Compound & Symmetry & Theory & Remark & top zone-centre optical mode [cm-1] \\
\hline
hexagonal ordered Si0.25Ge0.75 & P-6m2 & MACE-MPA-0 (machine-learned potential) & without LO-TO splitting & 392 \\